First-principles data

Within PBEsol, Si3CGe2 [P3m1] (+1.5% biaxial strain in the (0001) plane) is found to have a lattice constant a of 3.697 Å, a lattice constant c of 9.060 Å, a density of 3.740 g/cm³, a mean distance to the nearest neighbour of 2.164 Å, a shortest distance from C to its first shell of neighbours of 1.903 Å and a longest distance from C to its first shell of neighbours of 1.903 Å.

Within B3LYP, Ba2ZrTiO6 [Fm-3m] (+1% biaxial strain in the (001) plane) is found to have a theoretical smallest direct gap of 4.153 eV.

Within r²SCAN, ordered Na0.5Li0.5AlS2 [C222_1, no. 20] is found to have a theoretical smallest direct gap of 4.169 eV.

cubic ZrBaO3 was studied in TPSS (remark: doubtful), where its hole mass (harmonic mean over directions) equals 1.234 m_e.

MnTe [Cmcm] was studied in rSCAN, where its net moment equals 0.00 μB per atom.

GaYN2 [P4/mmm, no. 123] was studied in PBEsol, where its elastic constant C44 equals 101.5 GPa.

Within SevenNet-0 (machine-learned potential), ordered ScIn0.5Ga0.5Se3 [R3, no. 146] (+2% biaxial strain in the (0001) plane) is found to have a volume of 25.1 Å³ per atom.

Within GFN1-xTB (tight binding), CuPt-ordered Ga0.5Al0.5As (-2.25% uniaxial strain along [0001]) is found to have an energy relative to the unstrained cell of 3.412 meV/atom and a uniaxial stress, positive in tension of -2.126 GPa.

ordered In0.5Al0.5P [P-4m2, no. 115] (on the lattice of GaAlP2) was studied in MACE-MPA-0+D3(BJ) (machine-learned potential), where its bulk modulus equals 125 GPa.

ordered Hf0.25Ti0.75Si [Pm, no. 6] (-1% biaxial strain in the (001) plane) was studied in PBEsol, where its lattice constant a equals 4.984 Å, its lattice constant b equals 3.617 Å, its lattice constant c equals 6.621 Å, its density equals 6.043 g/cm³, its mean distance to the nearest neighbour equals 2.477 Å and its shortest distance from Ti to its first shell of neighbours equals 2.534 Å.

fluorite PrO2 [Fm-3m, no. 225] (at 12 GPa) was studied in LDA, where its density of states within about 0.2 eV of the Fermi level equals 2.568 states/eV per atom, its mean Fermi velocity equals 0.445 10⁵ m/s, its spin polarisation near the Fermi level equals 100 % and its largest spin moment on one atom equals 1.105 μB. When PrO2 (Fm-3m) at ambient pressure is measured, the ordered moment is 0.6 μB (for Pr, low temperature, approximate value).

Ir7Ti4Ge6 [Im-3m, no. 229] was studied in r²SCAN, where its density of states within about 0.4 eV of the Fermi level equals 0.479 states/eV per atom.

InFeTlO3 [Pnma, no. 62] was studied in PBE+U, where its energy of formation equals -1.36 eV per atom.

Co2PtNiSi4 [Pm] (-1.5% biaxial strain in the (001) plane, other dimensions held) was studied in PBEsol, where its mean distance to the nearest neighbour equals 2.262 Å, its shortest distance from Pt to its first shell of neighbours equals 2.358 Å and its longest distance from Pt to its first shell of neighbours equals 2.788 Å.

Within PBE, ordered Al0.25Ga0.75N [P3m1, no. 156] (-2.25% uniaxial strain along [11-20]) is found to have a hole mass (harmonic mean over directions) of 0.525 m_e.

Within SevenNet-0 (machine-learned potential), Zr2HfGeO8 [Pmm2, no. 25] is found to have a volume of 11.3 Å³ per atom.